{"formula": "ThGaGe", "sg": "I41md", "case": "no spin", "xc": "DFT-r2SCAN", "atomic volume [Å³/atom]": 22}